First-principles data

Formula, System, Method, Remark, Isotropic hyperfine parameter a for ²⁷Al [MHz], Axial part b of the aluminum-27 hyperfine interaction (A∥ = A_iso + 2b) [MHz]
w-AlN, "H–Ge complex (Hᵢ–Ge_{Al}), charge -1, spin 1/2, about Cs symmetry, nucleus: Al with 4 N at 1.85 to 1.90 Å, 3.18 Å from the atom with the most spin", r2SCAN on HSE06 geometries, this charge is never the stable one; the isotropic part lacks core polarization, -6.28, -0.27
sapphire (Al₂O₃), "Rh replacing Al (Rh_{Al}), charge -2, spin 1, about C3 symmetry, nucleus: Al with 6 O at 1.81 to 2.08 Å, 2.75 Å from the atom with the most spin, mean of 3 alike", r2SCAN on HSE06 geometries, the isotropic part lacks core polarization, -2.45, 0.79